Calculated properties

- MnBiAlTe₄ (manganese bismuth aluminum telluride), nanosheet: DFT-PBE highest spin magnetic moment among all atomic sites 4.158 Bohr magnetons
- Ca₂FeSbO₆ (P2₁/m): DFT-PBE (remark: not the ground state) highest spin magnetic moment among all atomic sites 3.822 Bohr magnetons